First-principles data

MS-PBEl predicts that the (110) surface of NbW3 (space group Fm-3m) (6.7 Å film) (remark: doubtful: it includes the strain energy of another functional's geometry) has a surface formation energy of 3.37 J m⁻². PBEsol+D3(BJ) gives the (010) surface of K2SrZn2S4 (space group C2/m) (4.0 Å film) an ionisation energy of 4.18 eV. vdW-DF3-opt1 predicts that the (11-20) surface of TaCu2 (space group P6/mmm) (6.3 Å film) (remark: doubtful: it includes the strain energy of another functional's geometry) has a surface formation energy of 2.53 J m⁻². DFT-HSE06 gives cubic Zn6Ru (space group Fm-3m, No. 225) a DOS near E_F (about ±0.4 eV) of 0.290 states/eV per atom.